First-principles data

LAK on r2SCAN geometries predicts that an H atom (neighbours Zn at 1.74 Å (which has 3 O), In at 1.89 Å (4 O); nearest O at 2.75 and 2.80 Å) at an O vacancy holding two H (charge +2; as one H on metal and a hydroxyl; the missing O was bonded to 2 In, 1 Ga and 1 Zn; nearest metals In at 2.0 Å, Zn at 2.1 Å, Ga at 2.3 Å, In at 2.8 Å and Zn at 3.2 Å) in InGaZnO₄ (amorphous) (remark: such values missed their lab check, which had only other elements; a learned potential made the glass) has a C_Q(²H) of 0.049 MHz and a η (EFG) of 0.49.